{"formula": "a free-standing (111) film of 5 cation layers cut from polar orthorhombic (Pca21) HfO2", "case": "polar axis c, with 5 H2O taken up on each face per 45 Å² cell", "xc": "PBEsol on r²SCAN+rVV10 geometries", "remark": "not checked against measurements; some molecules are loosely bound and turn easily; sensitive to the arrangement of H", "vacuum level at the polarization's positive face minus that at its negative face [eV]": -2.98}
{"formula": "substrate-free Hf₀.₅Zr₀.₅O₂ film with a thickness of 12 cation layers, cut parallel to the (011) plane of the polar Pca21 crystal", "case": "[001] polar axis, Hf and Zr on alternating atomic planes, coverage per 37 Å² of 1 OH⁻ (positive face) and 1 H⁺ (negative face)", "xc": "PBEsol on r²SCAN+rVV10 geometries", "remark": "not checked against measurements; sensitive to the arrangement of H", "vacuum level at the polarization's positive face minus that at its negative face [eV]": 1.22}
{"formula": "a free-standing (001) film of 4 cation layers cut from polar orthorhombic (Pca21) ZrO2", "case": "polar axis c, with 2 H2O taken up on each face and 1 × (H⁺ taken off on the positive face and H⁺ added on the negative face) per 27 Å² cell", "xc": "r²SCAN+rVV10", "remark": "not checked against measurements; sensitive to the arrangement of H", "vacuum level at the polarization's positive face minus that at its negative face [eV]": 0.39}